Simulation summary

compound, system, method, remark, result
Zn_4 on α-cristobalite SiO2(101) with 4.9 F/nm², "best structure from the search, no reaction with the substrate", r²SCAN+rVV10, this method missed its lab check, "average adatom–adatom binding energy per atom of the cluster, isolated-adatom reference (positive = attractive) 0.30 eV; energy to remove one atom from the cluster as an isolated adatom 0.80 eV; energy per atom relative to the bulk metal 1.25 eV; mean adsorption energy per atom relative to free atoms (positive = exothermic) 0.43 eV; E_2 + E_2 − E_N (adsorbed clusters, N the total number of atoms) 1.04 eV"
cluster of 2 Fe atoms on the bare AlN(10-10) surface, "best structure from the search, no reaction with the substrate", rev-vdW-DF2, the same calculation in r2SCAN+rVV10 missed its lab check, "average adatom–adatom binding energy per atom of the cluster, isolated-adatom reference (positive = attractive) 0.76 eV; energy to remove one atom from the cluster as an isolated adatom 1.52 eV; energy per atom relative to the bulk metal 1.73 eV; mean adsorption energy per atom relative to free atoms (positive = exothermic) 3.30 eV"